Calculated properties

hydrogenated amorphous SiCN with 39 atomic percent hydrogen (simulated as Si36N22C28H54), reaction Si-CH3 + HBr → Si-Br + CH4 of one molecule with one Si-CH3 bond, product state for one representative 1.86 Å Si–C bond, attacked Si initially coordinated by 2 N and 2 C, leaving C by 3 H and 1 Si at 110°, 111° and 112° to that bond | r²SCAN+rVV10 (remark: the glass is a bond-switching model) | net Bader charge of the silicon atom under attack 2.92 e | Bader charge of the molecule-derived Br -0.73 e
Si40O70 model of amorphous SiOₓ with x = 1.75, reaction Si-Si + HF → Si-F + H-Si of one molecule with one Si-Si bond, at one 2.35 Å bond picked for a low product, with the attacked Si bonded to 3 O and 1 Si, and the leaving Si to 3 O and 1 Si at angles of 106°, 111° and 113° to the bond, with the molecule beside it, before it reacts | r²SCAN+rVV10 (remark: the glass is a bond-switching model) | net Bader charge of the silicon atom under attack 2.37 e | Bader charge of the leaving silicon 2.54 e | Bader charge of the molecule-derived F -0.80 e | Bader charge of the transferred hydrogen 0.76 e
organosilicate glass (SiCOH) with one methyl group to three Si (modelled as Si30C10O55H30), reaction Si-CH3 + H2O → Si-OH + CH4 of one molecule with one Si-CH3 bond, at one 1.83 Å bond picked for a low transition state, with the attacked Si bonded to 3 O and 1 C, and the leaving C to 3 H and 1 Si at angles of 110°, 111° and 112° to the bond, with the molecule beside it, before it reacts | r²SCAN+rVV10 (remark: the glass is a bond-switching model) | net Bader charge of the silicon atom under attack 3.14 e | Bader charge of the leaving carbon -0.73 e | Bader charge of the molecule-derived O -1.29 e | Bader charge of the transferred hydrogen 0.65 e
carbon-doped oxide (SiCOH) with two CH3 for every three Si (amorphous Si27C18O45H54 model), reaction Si-O + CH3OH → Si-OCH3 + H-O of one molecule with one Si-O bond, precursor complex at one typical site, r(Si–O) = 1.62 Å, first shell of attacked Si: 3 O + 1 C, of leaving O: 2 Si, θ(Si–O–Si) = 150° | r²SCAN+rVV10 (remark: the glass is a bond-switching model) | net Bader charge of the silicon atom under attack 3.15 e | Bader charge of the leaving oxygen -1.64 e | Bader charge of the molecule-derived O -1.19 e | Bader charge of the transferred hydrogen 0.62 e
amorphous SiO2, reaction Si-O + H2 → Si-H + H-O of one molecule with one Si-O bond, at one 1.65 Å bond picked for a low transition state, with the attacked Si bonded to 4 O, and the leaving O to 2 Si at an angle of 157° to the bond, in the product | r²SCAN+rVV10 (remark: a learned potential made the glass) | net Bader charge of the silicon atom under attack 3.12 e | Bader charge of the leaving oxygen -1.49 e | QTAIM charge of the molecule's attacking H atom -0.65 e | Bader charge of the transferred hydrogen 0.67 e
hydrogenated amorphous SiCN with 21 atomic percent hydrogen (simulated as Si46N32C26H28), reaction Si-C + HF → Si-F + H-C of one molecule with one Si-C bond, at one 2.03 Å bond picked for a low transition state, with the attacked Si bonded to 2 N and 2 C, and the leaving C to 4 Si at angles of 112°, 121° and 131° to the bond, before the molecule comes | r²SCAN+rVV10 (remark: the glass is a bond-switching model) | net Bader charge of the silicon atom under attack 2.72 e | Bader charge of the leaving carbon -2.41 e
hydrogenated amorphous silicon nitride (a-SiN:H, 20 at.% H, Si44N62H26 supercell), reaction Si-N + CH3OH → Si-OCH3 + H-N of one molecule with one Si-N bond, at one 1.76 Å bond picked as typical, with the attacked Si bonded to 4 N, and the leaving N to 1 H and 2 Si at angles of 103° and 121° to the bond, at the transition state | r²SCAN+rVV10 (remark: the glass is a bond-switching model; the attacked bond doesn't fully break) | net Bader charge of the silicon atom under attack 3.06 e | Bader charge of the leaving nitrogen -1.91 e | Bader charge of the molecule-derived O -1.25 e | Bader charge of the transferred hydrogen 0.56 e
a-SiOCN (11 at.% H, Si40O40N18C10H14 supercell), reaction Si-C + NH3 → Si-NH2 + H-C of one molecule with one Si-C bond, at one 1.89 Å bond picked for a low transition state, with the attacked Si bonded to 2 O, 1 N and 1 C, and the leaving C to 2 H and 2 Si at angles of 101°, 111° and 118° to the bond, in the product | r²SCAN+rVV10 (remark: the glass is a bond-switching model) | net Bader charge of the silicon atom under attack 3.18 e | Bader charge of the leaving carbon -0.74 e | Bader charge of the molecule-derived N -1.62 e | Bader charge of the transferred hydrogen 0.05 e
a-SiBCN (8 at.% H, Si28B24N54C8H10 supercell), reaction Si-C + NH3 → Si-NH2 + H-C of one molecule with one Si-C bond, before exposure to the molecule, at one typical 1.82 Å bond joining the target Si (neighbors: 3 N, 1 C) to the leaving C (neighbors: 2 B, 2 Si, angles to this bond 104°, 111° and 119°) | r²SCAN+rVV10 (remark: the glass is a bond-switching model) | net Bader charge of the silicon atom under attack 3.03 e | Bader charge of the leaving carbon -2.74 e
fluorinated silicate glass (SiOF) containing 7 at.% F (Si36F8O68 cell), reaction Si-F + HF → Si-F + HF of one molecule with one Si-F bond, at one 1.58 Å bond picked for a low transition state, with the attacked Si bonded to F at 1.58, O at 1.60, O at 1.61 and O at 1.61 Å, and the leaving F to Si at 1.58 Å, the 1st of 2 such, at the transition state | r²SCAN+rVV10 (remark: the glass is a bond-switching model) | net Bader charge of the silicon atom under attack 3.27 e | Bader charge of the leaving fluorine -0.79 e | Bader charge of the molecule-derived F -0.80 e | Bader charge of the transferred hydrogen 0.73 e
amorphous hydrogenated silicon carbide (a-SiC:H) containing 42 at.% hydrogen (Si40C44H60 model), reaction Si-H + HCl → Si-Cl + H2 of one molecule with one Si-H bond, at one 1.49 Å bond picked for a low transition state and for a low product, with the attacked Si bonded to 1 H and 3 C, and the leaving H to 1 Si, with the molecule beside it, before it reacts | r²SCAN+rVV10 (remark: the glass is a bond-switching model) | net Bader charge of the silicon atom under attack 2.75 e | Bader charge of the leaving hydrogen -0.65 e | Bader charge of the molecule-derived Cl -0.40 e | Bader charge of the transferred hydrogen 0.35 e
amorphous hydrogenated silicon-rich nitride (SiN:H) with 13 atomic percent hydrogen (simulation cell Si52N56H16), reaction Si-N + NH3 → Si-NH2 + H-N of one molecule with one Si-N bond, at one 1.78 Å bond picked for a low transition state, with the attacked Si bonded to 3 N and 1 Si, and the leaving N to 3 Si at angles of 103° and 113° to the bond, with the molecule beside it, before it reacts | r²SCAN+rVV10 (remark: the glass is a bond-switching model) | net Bader charge of the silicon atom under attack 2.79 e | Bader charge of the leaving nitrogen -2.28 e | Bader charge of the molecule-derived N -1.36 e | Bader charge of the transferred hydrogen 0.47 e